{"formula": "InGaZnO4 in the amorphous state", "case": "O atom (of a hydroxyl; neighbours Ga at 1.90 Å (which has 4 O), In at 2.29 Å (5 O); H at 0.985 Å; 0.98 Å from the defect) at interstitial H (charge +1; as a hydroxyl; nearest metals Ga at 2.4 Å, Zn at 2.5 Å, In at 2.7 Å, Ga at 2.8 Å and In at 3.1 Å), spectrum broadened by 1 eV, photon energies calibrated using the experimental ZnO peak", "xc": "r2SCAN with a full core hole", "remark": "not checked against measurements; a learned potential made the glass", "oxygen K-edge photoabsorption cross section at peak 1 of 2 [Mb]": 0.73, "σ_abs at O K-edge peak 2 of 2 [Mb]": 1.49}